Calculated properties

At the r2SCAN molecular dynamics level, the recoil ejection of H from the surface of β-Si3N4(0001) with 6.0 F per nm² alongside 6.0 NH per nm² (kick 25° from the outward normal at a random open azimuth to the H atom, which has 1 H-N bond to the surface and lies 0.45 Å below the highest atom, 1.50 nm² cell at 0 K, one trajectory after a recoil of 5.845 eV) shows a normal translational energy En of H at time 2.02 fs of 2.55 eV, a normal translational energy En of H at time 5.49 fs of 0.35 eV, a normal translational energy En of H at time 42.12 fs of 0.23 eV, a normal translational energy En of H at time 49.06 fs of 0.36 eV, a normal translational energy En of H at time 54.45 fs of 0.37 eV and a normal translational energy En of H at time 60.73 fs of 0.36 eV.